Calculated properties

We ran r2SCAN meta-GGA on trirutile MgSb2O6 and found that its αe is 1.20, its electron polaron binding energy is 95 meV, its electron polaron effective mass is 0.38 m_0, its αh is 2.70, its polaron binding energy Ep (holes) is 220 meV and its hole effective mass including the polaron correction is 2.7 m_0.

We ran r2SCAN meta-GGA on TiSn9O20 in C2/m (at 600 K) and found that its cubic anharmonic force as a percentage of the harmonic force at classical thermal displacements is 19 and its four-phonon percentage of the total scattering rate of heat-carrying phonons is 8.

We ran r2SCAN+U+rVV10 on CdCl2-type NiI2 and found that its mean Ni on-site force constant is 78 N/m and its mean I on-site force constant is 71 N/m.

We ran r2SCAN and r2SCAN+rVV10 on SnOF2 in Pca2_1 (remark: signs depend on the cell's orientation) and found that its bare electronic contribution to r23 is 0.43 pm/V, its bare electronic contribution to r13 is -0.06 pm/V, its bare electronic contribution to r33 is -1.37 pm/V, its bare electronic contribution to r42 is 0.37 pm/V and its bare electronic contribution to r51 is -0.07 pm/V.

When electrons in BaAl2(P2O7)2 in P-1 is calculated with HSE06+SOC, the maximum S²σ/τ at 300 K is 3.2 ×10¹⁰ W/(m K² s), the maximum S²σ/τ at 600 K is 8.0 ×10¹⁰ W/(m K² s) and the maximum S²σ/τ at 900 K is 12 ×10¹⁰ W/(m K² s).

We ran r2SCAN meta-GGA on LaHf2Ir2 in I4/mmm and found that its rms Fermi velocity is 0.38 ×10⁶ m/s, its ħω_ln is 9.1 meV, its Allen–Dynes root-mean-square phonon frequency ω2 is 12 meV, its EPC constant λ × second moment of the phonon energy ⟨ω²⟩ is 69 meV², its energy below which phonons contribute 50% of the EPC constant λ is 9.3 meV and its highest phonon energy ħω_max is 24 meV.

We ran HSE06+SOC on valence-band holes in Rb2O2 in Immm and found that its Seebeck coefficient S at T = 300 K and doping concentration 1e+18 cm⁻³ is 622 uV/K, its Seebeck coefficient S at T = 300 K and doping concentration 1e+19 cm⁻³ is 424 uV/K, its Seebeck coefficient S at T = 300 K and doping concentration 1e+20 cm⁻³ is 232 uV/K and its Seebeck coefficient S at T = 300 K and doping concentration 1e+21 cm⁻³ is 82 uV/K.

We ran r2SCAN+SOC on valence-band holes in Ti3TeO8 in P1 (remark: The holes are so heavy that they may hop rather than move in bands, which the calculation assumes) and found that its maximum S²σ/τ at 300 K is 8.4 ×10¹⁰ W/(m K² s), its maximum S²σ/τ at 600 K is 8.6 ×10¹⁰ W/(m K² s) and its maximum S²σ/τ at 900 K is 7.1 ×10¹⁰ W/(m K² s).

When mobile electrons in Cu3NbTe3Se in R3m is calculated with r2SCAN+SOC (remark: The undoped crystal's own electrons and holes change the coefficient by 10 μV/K or more up to 10¹⁸ per cm³ at 900 K, and the second set's often at heavier doping and lower temperature too. Those values hang on the gap, and on giving electrons and holes the same relaxation time. r2SCAN usually makes a gap too narrow. HSE06 gives these bands a gap of 1.40 eV), the maximum S²σ/τ at 300 K is 14 ×10¹⁰ W/(m K² s), the maximum S²σ/τ at 600 K is 29 ×10¹⁰ W/(m K² s) and the maximum S²σ/τ at 900 K is 38 ×10¹⁰ W/(m K² s).

We ran r2SCAN+U+rVV10 and HSE06 on FeNF2 in C2/m and found that its high-frequency dielectric constant is 1.94, its ε0 − ε∞ is 1.53, its index of refraction is 1.39, its Δn is 0.107, its sub-gap reflectivity R is 0.027 and its electronic contribution to the polarizability is 3.65 Å³ per formula unit.

We ran r2SCAN+SOC on valence-band holes in SrIn2 in P6_3/mmc (remark: The undoped crystal's own electrons and holes change the coefficient by 10 μV/K or more up to 10²⁰ per cm³ at 300 K, up to 10²⁰ at 600 K and up to 10²⁰ at 900 K, and the second set's often at heavier doping and lower temperature too. Those values, of which some even have their sign reversed, hang on the overlap, and on giving electrons and holes the same relaxation time. r2SCAN can close a real gap. HSE06 gives these bands no gap) and found that its Seebeck coefficient S at T = 300 K and doping concentration 1e+18 cm⁻³ is -21 uV/K, its Seebeck coefficient S at T = 300 K and doping concentration 1e+19 cm⁻³ is -21 uV/K, its Seebeck coefficient S at T = 300 K and doping concentration 1e+20 cm⁻³ is -20 uV/K and its Seebeck coefficient S at T = 300 K and doping concentration 1e+21 cm⁻³ is 17 uV/K.

We ran r2SCAN+rVV10 on Sr3In2As4 in C2/c and found that its vibrational Helmholtz free energy at 50 K is 22 meV per atom, its vibrational Helmholtz free energy at 100 K is 16 meV per atom, its vibrational Helmholtz free energy at 200 K is -10 meV per atom, its vibrational Helmholtz free energy at 298 K is -47 meV per atom, its vibrational Helmholtz free energy at 600 K is -205 meV per atom and its vibrational Helmholtz free energy at 1000 K is -474 meV per atom.

When Cu2SiTe3 in Cc is calculated with r2SCAN+rVV10, the root-mean-square displacement of Cu along one axis at 0 K is 0.051 angstrom, the root-mean-square displacement of Si along one axis at 0 K is 0.051 angstrom and the root-mean-square displacement of Te along one axis at 0 K is 0.039 angstrom.

We ran r2SCAN+SOC on Ti2ReB2 in P4/mbm (remark: The undoped crystal's own electrons and holes change the coefficient by 10 μV/K or more up to 10²¹ per cm³ at 300 K, up to 10²¹ at 600 K and up to 10²¹ at 900 K, and the second set's often at heavier doping and lower temperature too. Those values hang on the overlap, and on giving electrons and holes the same relaxation time. r2SCAN can close a real gap. HSE06 gives these bands no gap) and found that its intrinsic carrier concentration at 300 K is 8.1e+21 cm⁻³, its intrinsic carrier concentration at 600 K is 8.1e+21 cm⁻³ and its intrinsic carrier concentration at 900 K is 8.1e+21 cm⁻³.

We ran r2SCAN+rVV10 on Cd3Tl2Sb3 in C2/m and found that its root-mean-square displacement of Cd along one axis at 0 K is 0.050 angstrom, its root-mean-square displacement of Tl along one axis at 0 K is 0.049 angstrom and its root-mean-square displacement of Sb along one axis at 0 K is 0.043 angstrom.

When CaSeO3 in P2_1/c (at 300 K) is calculated with r2SCAN meta-GGA, the wavenumber below which vibrational modes carry 50% of the heat current is 58 cm-1 and the wavenumber below which vibrational modes carry 90% of the heat current is 164 cm-1.